DFT results

Li2B4O7 (I41cd) | r²SCANh | total (electronic + ionic) dielectric constant: 6.1 [observed: static permittivity 8.2 (single crystal, SAW substrate)]